DFT results

| Crystal | Symmetry | System | Functional | Remark | Activation energy of diffusion at a fixed vacancy concentration [eV] |
|---|---|---|---|---|---|
| Ti2CN | I41/amd, #141 | yttrium diffusing by the vacancy mechanism, ordered alloy, substitutional on the Ti site, paired with a Ti vacancy | RPBE on r2SCAN geometries | the same calculation in r2SCAN missed its lab check | 3.94 |